Calculated properties

When a substrate-free HfO₂ film with a thickness of 6 cation layers, cut parallel to the (101) plane of the polar Pca21 crystal (without surface passivation, polar axis along [001]) is calculated with r²SCAN+rVV10 (remark: not checked against measurements; includes the effect of the field from its faces' net charge; it may have no barrier to the lower form; only metastable), the excess normal force per unit width per face along the 5.01 Å cell edge (positive in tension) is -2.07 N/m, the half the slab's total excess 2D stress perpendicular to the 5.01 Å lattice vector (tensile positive) is 4.44 N/m and the excess shear stress abs(σ12) per slab surface (axis 1 along the 5.01 Å lattice vector) is 0.02 N/m.